compound, space group, case, theory, remark, result, experimental value
Nb15Al3Sn2, "P-4m2, No. 115", (100) slab, r²SCAN, -, surface energy per unit area 2.15 J/m^2, -
FeSc3O6, "Pna2_1, No. 33", -, HSE, -, volume 11.9 Å^3/atom, -
Mn3WN4, "Pmn2_1, No. 31", -, r²SCAN, -, formation energy from the elements -0.63 eV/atom, -
TbMoFe11, Imm2, -, r²SCAN, -, shear modulus 77 GPa; elastic modulus (E) 197 GPa, -
PdH2S4O14, "P2_1/c, No. 14", -, r²SCAN+rVV10, the magnetic order is undecided, net magnetic moment μ 0.10 μB per atom, -
Bi2O3, "C2/c, No. 15", -, r²SCAN, -, theoretical density 9.74 g/cm^3; formation energy ΔEcp relative to the most competing phases 95 meV atom⁻¹; cohesive energy 3.81 eV/atom, "Bi2O3 (P21/c): cohesive energy 1735.6 kJ/mol (298 K, enthalpy of atomisation at 298.15 K); Bi2O3 (bismite, P21/c): density 9.37 g/cm³"
PrH3, "C2/m, No. 12", (20-1) slab, GGA-PBEsol, -, surface energy per unit area 1.04 J/m^2, -
MnGa2Si3, "P2, No. 3", -, r²SCAN, -, largest local moment 1.79 Bohr magnetons; magnetization 0.03 T; absolute value of the spin polarization at EF 5 %, -
cristobalite-type BAsO4, -, -, r²SCAN, -, formation energy from the elements -1.82 eV/atom, -
YMn3O5, "P3m1, No. 156", -, r²SCAN, -, formation energy from the elements -2.50 eV/atom, -
Ti4MoN4, "I4/m, No. 87", -, r²SCAN, -, net magnetic moment μ 0.00 μB per atom, -
rutile MnF2, "P4_2/mnm, No. 136", -, r²SCAN+U, -, net magnetic moment μ 0.00 μB per atom, -
IrSiO4, P1, -, r²SCAN, -, net magnetic moment μ 0.00 μB per atom, -
VWO5, "P4/n, No. 85", -, r²SCAN+U+rVV10, -, largest local moment 0.69 Bohr magnetons; magnetization 0.00 T; energy gain of the FM state over the most stable alternative spin configuration -4.7 meV per magnetic atom, -
La3MoAs5, "P4bm, No. 100", -, r²SCAN+rVV10, -, formation energy from the elements -1.23 eV/atom, -
Bi2NiO5, "P2_12_12_1, No. 19", -, r²SCAN+U+rVV10, -, formation energy from the elements -1.22 eV/atom, -
Te2S4, C2/m, -, r²SCAN+rVV10, -, net magnetic moment μ 0.00 μB per atom, -
Ca2SiO4, "P4/mmm, No. 123", -, DD-RSH-CAM, -, "calculated DD-RSH-CAM direct–fundamental gap difference Eg,dir − Eg 0.61 eV", -
Bi2PdHfSe6, "C2/m, No. 12", -, r²SCAN+rVV10, -, net magnetic moment μ 0.00 μB per atom, -
KIrO4, "I4_1/amd, No. 141", -, HSE, -, volume 19.2 Å^3/atom, -
ZnSnSb2, "Pmma, No. 51", start: HSE06, G0W0 from HSE06 with spin-orbit coupling, -, "class margin from G₀W₀ quasiparticle energies 0.38 eV; E_inv (G0W0, negative for inverted bands) -0.38 eV; persistent inversion energy in the single-shot GW approximation -0.38 eV", -
Sn2RuSe6, Pm, -, r²SCAN+rVV10, -, theoretical density 6.44 g/cm^3; formation energy ΔEcp relative to the most competing phases 36 meV atom⁻¹; cohesive energy 3.76 eV/atom, -
LaAu2InO4, "P4mm, No. 99", -, r²SCAN, -, volume 16.1 Å^3/atom, -
SrMgPF, "C2/m, No. 12", -, r²SCAN, -, theoretical density 3.21 g/cm^3; formation energy ΔEcp relative to the most competing phases 58 meV atom⁻¹; cohesive energy 4.20 eV/atom, -